At the DFT (PBEsol) level, Hf2N (P42/mnm) (+2.25% biaxial strain in the (001) plane, other dimensions held) shows a mean distance to the nearest neighbour of 2.238 Å, a shortest distance from Hf to its first shell of neighbours of 2.238 Å and a longest distance from Hf to its first shell of neighbours of 2.269 Å.